Q: What does DFT-r2SCAN give for tetragonal Ti5Te4 (space group I4/m)?
A: The bulk modulus is 39 GPa.

Task: estimate the r2SCAN + SOC result for negative charge carriers (e⁻) in tetragonal AgCuInGaTe4 (space group I-4) (remark: The undoped crystal's own electrons and holes change the coefficient by 10 μV/K or more up to 10¹⁸ per cm³ at 900 K, and the second set's often at heavier doping and lower temperature too. Those values hang on the gap, and on giving electrons and holes the same relaxation time. r2SCAN usually makes a gap too narrow. HSE06 gives these bands a gap of 0.90 eV).
Answer: Seebeck coefficient at 300 K (doping 1e+18 per cm³) -156 μV/K, Seebeck coefficient at 300 K (doping 1e+19 per cm³) -53 μV/K and Seebeck coefficient at 300 K (doping 1e+20 per cm³) -52 μV/K

Q: What does DFT-r2SCAN give for cubic Si64Se (space group P-43m) (remark: has imaginary modes; may be too low, without LO-TO splitting)?
A: The highest phonon frequency is 506 cm-1.

Task: estimate the r2SCAN+rVV10 result for monoclinic I2O5 (space group P21/c) (for T = 300 K).
Answer: cubic forces at classical thermal displacements percent of harmonic 15, four phonon percent of heat carrying phonons scattering 11 and tunnelling percent of conductivity 31